Calculated properties

Ti₄CoZn₃ (P4/mmm) by PET-OMat-S (machine-learned potential) → bulk modulus 120 GPa